DFT results

| compound | space group | functional | interband ε2 (3 eV) | interband ε2 (5 eV) |
|---|---|---|---|---|
| trigonal Ni$_{2}$CuZn$_{6}$ | P$\bar{3}$m1 | DFT (r2SCAN) | 16 | 8.5 |